Compound, System, Method, Remark, Site spin magnetisation (Voronoi-cell integration) [electrons]
c-silicon, "substitutional Cu dopant, charge 0, spin 1/2, about Cs symmetry, nucleus: Si with 3 Si at 2.32 to 2.39 Å and 1 Cu at 2.33 Å, 3.67 Å from the atom with the most spin", PBEsol on HSE06 geometries, not the lowest state that a search found; not HSE06's ground state; a mean over unlike nuclei or directions; may be spin-contaminated; sensitive to the k-mesh, 0.003